Computed values

ZrSiS (#129) by r²SCAN, quasi-harmonic to first order -> c-axis CTE at 300 K (r2SCAN) 10.1 ppm/°C
ferroelectric LiNbO3 (R3c) by r²SCAN, quasi-harmonic to first order -> c-axis CTE at 300 K (r2SCAN) 6.0 ppm/°C [expt.: linear thermal expansion coefficient = 4 10⁻⁶/K (along c, 300 K)]